Computed values

- Mo (Im-3m), cleavage through a sheet of Au on Mo sites in the (100) plane, 2.52 Au per nm² or 1 per 4 primitive cells of the plane, neutral cell, cut between atomic planes 1.58 Å apart: r2SCAN (remark: r2SCAN probably overstates the clean faces' magnetism) largest atomic magnetic moment (at a rigid opening of 2.2 Å) 0.90 μB, largest atomic magnetic moment (rigidly separated, far apart) 1.05 μB